First-principles data

DFT-LDA run on Ca₄LaSe₅ (space group I4/mmm, no. 139) finished: D(E) averaged from about 0.4 eV below to about 0.4 eV above EF = 0.164 states/eV per atom
DFT (r2SCAN) run on Au₈Al (space group I4/mmm, no. 139) finished: V/N = 17.2 Å³/atom